Crystal & Theory & Remark & Result \\
\hline
nickel-titanium-zirconium amorphous alloy (54 at.% Ni, 27 at.% Ti and 19 at.% Zr) & r2SCAN meta-GGA & a learned potential made the glass & ρ 7.15 g/cm3 \\
amorphous Hf77Ti12Si11 oxide & r2SCAN+rVV10 & a learned potential made the glass; this method failed its lab check; its conductivities tend to be low & thermal conductivity at 300 K from Allen-Feldman theory 0.801 W/(m·K); heat diffusivity at 300 K 0.325 mm²/s \\
amorphous silicon-tellurium-sulfur (29 at.% Si, 39 at.% Te and 32 at.% S) & r2SCAN+rVV10 & a learned potential made the glass; this method failed its lab check; its conductivities tend to be low & vibrational thermal conductivity at 600 K in the Allen–Feldman model 0.126 W/(m·K) \\
amorphous Al/La-doped ZrO2 (12 cation % Al and 6 cation % La) & r2SCAN meta-GGA & a learned potential made the glass & zero-frequency dielectric constant 22.204 \\